Simulation summary

According to r²SCAN, Ta3Co3C [Fd-3m] has a formation energy per atom of -0.30 eV per atom.
According to r²SCAN, W$_3$Fe [No. 123] has a formation energy per atom of 0.36 eV per atom.
According to HSE, Cd$_6$MnO$_8$ [No. 225] has a formation energy per atom of -1.17 eV per atom.
At the r²SCAN level, TaMn [No. 221] shows a formation energy per atom of -0.13 eV per atom.
At the r2SCAN+rVV10 level, BaCdS$_2$ [No. 62] (without spin polarization) shows a formation energy per atom of -1.63 eV per atom.
According to r²SCAN, Sr$_2$Nb$_2$O$_7$ [No. 63] has a formation energy per atom of -3.21 eV per atom.
According to r2SCAN+U, Mn$_2$FeSbO$_6$ [No. 146] has a formation energy per atom of -1.87 eV per atom.
At the r²SCAN level, TlCrS2 [R3m] shows a formation energy per atom of -0.84 eV per atom.